| formula | symmetry | case | method | result | experiment |
|---|---|---|---|---|---|
| tetragonal Au2Pd4PtNi | I4/mmm | - | EAM (force field) | modulus of rigidity (Hill average) 48.64 GPa; Hill Young's modulus EH 133.9 GPa; elastic constant C11 223.8 GPa; elastic constant C12 169.4 GPa; elastic constant C13 159.0 GPa; elastic constant C33 210.9 GPa | - |
| tetragonal Pd4La2Si4ON | P4/mmm | - | MACE-MPA-0 (machine-learned potential) | modulus of rigidity (Hill average) 35.66 GPa; Hill Young's modulus EH 98.22 GPa; elastic constant C11 155.1 GPa; elastic constant C12 104.3 GPa; elastic constant C13 120.6 GPa; elastic constant C33 234.9 GPa | - |
| CoPd5 | Amm2 | - | PET-OMat-S (machine-learned potential) | modulus of rigidity (Hill average) 43.91 GPa; Hill Young's modulus EH 120.6 GPa; VRH Poisson's ratio 0.373; vL (polycrystal) 4.426 km/s; polycrystalline shear wave velocity 1.991 km/s; Debye temperature derived from elastic moduli 272.5 K | - |
| monoclinic NbW2ZrC4 | C2/m | - | SevenNet-0 (machine-learned potential) | modulus of rigidity (Hill average) 73.09 GPa; Hill Young's modulus EH 203.3 GPa; VRH Poisson's ratio 0.391; vL (polycrystal) 6.092 km/s; polycrystalline shear wave velocity 2.576 km/s; Debye temperature derived from elastic moduli 386.4 K | - |
| HfPt2 | I4/mmm | - | SevenNet-0 (machine-learned potential) | modulus of rigidity (Hill average) 25.43 GPa; Hill Young's modulus EH 73.00 GPa; VRH Poisson's ratio 0.435 | - |
| orthorhombic InB4P4Sb | Imm2 | - | MACE-MPA-0 (machine-learned potential) | modulus of rigidity (Hill average) 34.68 GPa; Hill Young's modulus EH 94.26 GPa; VRH Poisson's ratio 0.359; empirical Vickers hardness estimate 5.236 GPa; vL (polycrystal) 6.004 km/s; polycrystalline shear wave velocity 2.815 km/s | - |
| tetragonal carbon dioxide | P42/mnm | at 4 GPa | r2SCAN+rVV10 | modulus of rigidity (Hill average) 12.45 GPa; Hill Young's modulus EH 33.47 GPa; elastic constant C11 40.37 GPa; elastic constant C12 35.37 GPa; elastic constant C13 29.56 GPa | CO2 (solid, Pa-3) at ambient pressure: Young's modulus = 13.12 GPa (80 K) |
| pyrite-type lead(IV) oxide | - | - | r2SCAN meta-GGA | modulus of rigidity (Hill average) 65.49 GPa; Hill Young's modulus EH 173.0 GPa; elastic constant C11 232.3 GPa; elastic constant C12 125.0 GPa; elastic constant C44 74.79 GPa; VRH Poisson's ratio 0.321 | - |
| monoclinic HfH2S2 | C2/m | - | rev-vdW-DF2 | modulus of rigidity (Hill average) 13.10 GPa; Hill Young's modulus EH 31.84 GPa; VRH Poisson's ratio 0.215 | - |
| cubic Co5Ti | F-43m | same cell size and shape as HfCo5 | PET-OMat-S (machine-learned potential) | modulus of rigidity (Hill average) 61.62 GPa; Hill Young's modulus EH 160.8 GPa; elastic constant C11 202.4 GPa; elastic constant C12 104.3 GPa; elastic constant C44 71.80 GPa; VRH Poisson's ratio 0.304 | - |
| orthorhombic Ni5PdPt | Imm2 | - | EAM (force field) | modulus of rigidity (Hill average) 60.90 GPa; Hill Young's modulus EH 164.6 GPa; VRH Poisson's ratio 0.351; vL (polycrystal) 4.753 km/s; polycrystalline shear wave velocity 2.278 km/s; Debye temperature derived from elastic moduli 332.9 K | - |
| tetragonal PbNb7 | I4/mmm | - | MACE-MPA-0 (machine-learned potential) | modulus of rigidity (Hill average) 37.69 GPa; Hill Young's modulus EH 105.5 GPa; elastic constant C11 222.7 GPa; elastic constant C12 167.4 GPa; elastic constant C13 146.3 GPa; elastic constant C33 216.7 GPa | - |